Sn on the Ga site (site 2 of 2) in VGa3 (#139) (1 in 27) was studied in r²SCAN, where its substitution energy E_sub equals 1.31 eV. Within HSE06@PBE, Sb on the As site in wurtzite AlAs (1 in 24) is found to have a theoretical largest E_g near the Fermi energy of 2.323 eV and a theoretical highest occupied to lowest unoccupied eigenvalue gap of 2.323 eV. Experimentally, undoped AlAs (zinc blende, F-43m) has a band gap of 2.2 eV (300 K). Within LDA, Fe on the Al site (2-fold site) in BaNi2Al9 (#191) (1 in 18) (remark: doubtful: it includes the strain energy of another functional's geometry) is found to have a substitution energy E_sub of 0.83 eV. Nb2Ir2GaSb (#122) was studied in PBE0, where its mean atomic volume equals 18.7 Å³/atom. TlAlPo2 (#140) was studied in vdW-DF-cx, where its mean atomic volume equals 32.7 Å³/atom. Within HSE06, AlGa3Se2S2Te2 (P1) is found to have an excess enthalpy over a mechanical mixture of Cc Ga2SeSTe and Cc Al2SeSTe of -3.334 meV per atom. Al on the Ge site in cubic Lu2Ge2O7 (1 in 8) was studied in HSE06, where its substitution energy E_sub equals -0.47 eV. Within TM, V2Se (P4/nmm) is found to have a DOS within ~0.4 eV of E_F of 0.787 states/eV per atom. NaAgMnTe2 (P3m1) was studied in PBEsol, where its net spin magnetisation per cell equals 30 μB and its largest on-site spin moment equals 4.311 μB. Ag on the Pd site in Pd3AuSn2Sb6 (#148) (1 in 6) was studied in PBEsol, where its substitution energy E_sub equals 1.35 eV. RuIr3 (#221) was studied in r2SCAN+rVV10, where its DOS within ~0.4 eV of E_F equals 0.855 states/eV per atom. A 2D sheet of W2SnTe3SSe2 was studied in r2SCAN+rVV10 (remark: doubtful: it includes the strain energy of another functional's geometry), where its enthalpy of mixing from the two-dimensional end members W2SnS4Se2 and W2SnTe4Se2 of the same structure type equals 25.63 meV per atom. a (100)-oriented Pu2Ni2Sn surface (#127) (3.5 Å film) was studied in PBEsol (remark: not the ground state), where its work function φ equals 2.94 eV. Within PBEsol, Zn substituting for Ag in TiAg2Al9 (P4/mmm) (1 in 8) is found to have a substitution energy E_sub of -0.14 eV. Within CAM-B3LYP, Br on the Li site in LiLa2FeO6 (#148) (1 in 4) (remark: not the ground state) is found to have a theoretical highest occupied to lowest unoccupied eigenvalue gap of 4.628 eV, a net spin magnetisation per cell of 14 μB and a largest on-site spin moment of 3.338 μB. MgCoCrS4 (#74) was studied in r2SCAN+rVV10, where its largest on-site spin moment equals 2.841 μB. Within PBEsol, a (101)-oriented Nb4Sn3 surface (#139) (7.0 Å film) is found to have a surface energy per unit area of 1.89 J m⁻². Within GFN1-xTB (tight binding), N on the C site in Ge6Si3C (#119) (1 in 5) is found to have a DOS within ~0.4 eV of E_F of 0.153 states/eV per atom. Within optPBE-vdW, W2MoAl8 (#12) (remark: doubtful: the average over energy may be far from the value at the Fermi level itself, and can even change the other way) is found to have a DOS within ~0.4 eV of E_F of 0.221 states/eV per atom. Sr on the Ba site in BaMnCO3F2 (#176) (1 in 6) was studied in HSE06, where its theoretical largest E_g near the Fermi energy equals 5.468 eV, its theoretical highest occupied to lowest unoccupied eigenvalue gap equals 5.468 eV, its net spin magnetisation per cell equals 30 μB and its largest on-site spin moment equals 4.347 μB. Within r²SCAN, a (010)-oriented Sc2MnNiO6 surface (#14) (5.3 Å film) (remark: not the ground state) is found to have a largest on-site spin moment of 2.537 μB. Within optPBE-vdW, HfZr2SeSTe4 (Cm) is found to have a DOS within ~0.4 eV of E_F of 0.278 states/eV per atom and an excess enthalpy over a mechanical mixture of Cm HfZr2Se2Te4 and Cm HfZr2S2Te4 of 0.987 meV per atom. Neutral Ir on the Cu site in IrNiCu2Al4 (#35) (32-atom cell) was studied in PBEsol, where its DOS within ~0.4 eV of E_F equals 0.221 states/eV per atom. Within rev-vdW-DF2, Na on the Ga site in rock-salt GaN (1 in 27) (remark: doubtful: it includes the strain energy of another functional's geometry) is found to have a substitution energy E_sub of 1.54 eV.